Within r²SCAN, SrPb2Se3 (Immm) is found to have a formation energy per atom of -1.24 eV/atom.

Within MACE-MPA-0 (machine-learned potential), rock-salt GeS (Fm-3m) is found to have a formation energy per atom of -0.20 eV/atom. As measured, GeS (orthorhombic, Pnma) has a formation enthalpy of -69 kJ/mol.

Within LDA, TaNb3Fe8 (R3m) (spins ferromagnetic) (remark: doubtful: it includes the strain energy of another functional's geometry) is found to have a formation energy per atom of -0.14 eV/atom.

PdRu6Sn4 (P3m1) was studied in r²SCAN (remark: doubtful: it includes the strain energy of another functional's geometry), where its formation energy per atom equals 0.09 eV/atom.

Within MACE-MPA-0 (machine-learned potential), LuCu2As2 (P-3m1) is found to have a formation energy per atom of -0.60 eV/atom.

Within LDA, NaNbTe2 (P-6m2) (remark: doubtful: it includes the strain energy of another functional's geometry) is found to have a formation energy per atom of -0.65 eV/atom.

Ni3AuCu2Sn2 (Amm2) was studied in MACE-MPA-0 (machine-learned potential), where its formation energy per atom equals -0.06 eV/atom.

CdHgSe2 (I-42d) was studied in HSE06, where its formation energy per atom equals -0.53 eV/atom.

Zr5Cd2C3 (R-3m) was studied in r²SCAN, where its formation energy per atom equals -0.76 eV/atom.

Sr4Mg4SnPb3 (Pm) was studied in PET-OMAD-S (machine-learned potential), where its formation energy per atom equals -0.53 eV/atom.

Within r²SCAN+rVV10, ZnCd2Sn3O6 (P4mm) is found to have a formation energy per atom of -1.16 eV/atom.

Within BEEF-vdW, Mo6NiGa (Pm-3) is found to have a formation energy per atom of -0.04 eV/atom.

Within WC, Sr2Zn3Ga4Sn (P-4m2) (remark: doubtful: it includes the strain energy of another functional's geometry) is found to have a formation energy per atom of -0.39 eV/atom.

Within AM05, Zr6AgSn (Pm-3) is found to have a formation energy per atom of -0.26 eV/atom.

Within LDA, FeCoPtPd (Pmmm) (remark: doubtful: it includes the strain energy of another functional's geometry) is found to have a formation energy per atom of -0.04 eV/atom.

CuTlTe2 (P-4m2) was studied in r²SCAN, where its formation energy per atom equals -0.18 eV/atom. In the lab, CuTlTe2 (phase not stated) shows a formation enthalpy of -72.6 kJ/mol (298 K, EMF).